Compound; Symmetry; Method; Static permittivity
orthorhombic Cs₂AgNbS₄; Fddd; r2SCAN and r2SCAN+rVV10; 6.4